First-principles data

Crystal & Theory & Adsorbate net charge from Bader charge analysis [e] & ΔWF on adsorption, 0.91 nm² per adsorbate [eV] & Largest harmonic frequency of the adsorbed species [cm^-1] \\
\hline
CH₃N(CH)CCH₂* on Al/Co-terminated CoAl(110) & rev-vdW-DF2 & -1.08 & -1.17 & 3055 \\